Calculated properties

tetragonal HfNiRh4Zn2 [#123] was studied in r2SCAN meta-GGA, where its theoretical E_gap with SO coupling equals 0.00 eV. monoclinic ZrNbTe3 [#12] was studied in HSE06 hybrid DFT, where its theoretical E_gap with SO coupling equals 0.00 eV. Within r2SCAN meta-GGA, Ce5PuP6 [C2/m] is found to have a theoretical E_gap with SO coupling of 0.00 eV. Within r2SCAN meta-GGA, hexagonal Pd2SbTe [#187] is found to have a theoretical E_gap with SO coupling of 0.00 eV. FePd5Au4 [P4/mmm] was studied in r2SCAN meta-GGA, where its theoretical E_gap with SO coupling equals 0.00 eV. Within r²SCAN+rVV10, orthorhombic Ag2SiTe3 [#44] is found to have a theoretical E_gap with SO coupling of 0.00 eV. Within r2SCAN meta-GGA, monoclinic AgAuSn2 [#11] is found to have a theoretical E_gap with SO coupling of 0.00 eV. SrPt2Si2 [P4/nmm] was studied in r2SCAN meta-GGA, where its theoretical E_gap with SO coupling equals 0.00 eV. Within r2SCAN meta-GGA, orthorhombic Ba2Au3Sn [#25] is found to have a theoretical E_gap with SO coupling of 0.00 eV. cubic Sr3Rh4Sb4 [#217] was studied in r2SCAN meta-GGA, where its theoretical E_gap with SO coupling equals 0.00 eV. La5Ga2Te [I4/mcm] was studied in r2SCAN meta-GGA, where its theoretical E_gap with SO coupling equals 0.00 eV. Within r2SCAN meta-GGA, rhombohedral Ca3Au4Sn [#166] is found to have a theoretical E_gap with SO coupling of 0.00 eV. Within r2SCAN meta-GGA, tetragonal Ta4CoNi [#97] is found to have a theoretical E_gap with SO coupling of 0.00 eV. Within r²SCAN+rVV10, rhombohedral Th5Sb4As [#166] is found to have a theoretical E_gap with SO coupling of 0.00 eV. Within r2SCAN meta-GGA, rhombohedral Tl2PaW3O12 [#166] is found to have a theoretical E_gap with SO coupling of 0.00 eV. orthorhombic SrCaAuN [#63] was studied in HSE06 hybrid DFT, where its theoretical E_gap with SO coupling equals 0.09 eV. monoclinic Ag3TeSe2 [#11] was studied in HSE06 hybrid DFT, where its theoretical E_gap with SO coupling equals 0.00 eV. Within r2SCAN meta-GGA, cubic NiPtAl2 [#225] is found to have a theoretical E_gap with SO coupling of 0.00 eV. ScPt2In7 [I4/mmm] was studied in r2SCAN meta-GGA, where its theoretical E_gap with SO coupling equals 0.00 eV. Within r2SCAN meta-GGA, Cu5Au4 [P-1] is found to have a theoretical E_gap with SO coupling of 0.00 eV. tetragonal BaIr2GaSi [#129] was studied in r2SCAN meta-GGA, where its theoretical E_gap with SO coupling equals 0.00 eV. Within HSE06 hybrid DFT, tetragonal BiScSe [#129] is found to have a theoretical E_gap with SO coupling of 0.00 eV. rhombohedral YHI [#166] was studied in r²SCAN+rVV10, where its theoretical E_gap with SO coupling equals 0.00 eV. Within r2SCAN meta-GGA, Sr2Ni4SnGe3 [P-4m2] is found to have a theoretical E_gap with SO coupling of 0.00 eV.